Computed values

compound & space group & case & functional & result \\
\hline
OsIrS4 & P2/m, monoclinic & P = 0.5 GPa & rVV10 & maximum distance from Os to its first-shell neighbors 2.404 Å; relative change in volume ΔV/V0 -0.829 % \\
OsRh3B8 & Amm2 & -2.4% biaxial strain in the (001) plane & DFT-LDA & maximum distance from Os to its first-shell neighbors 2.237 Å; strain perpendicular to the (001) plane 1.236 % \\
K2OsCl4Br2 & Imm2, orthorhombic & - & DFT (PBEsol) & maximum distance from Os to its first-shell neighbors 2.466 Å \\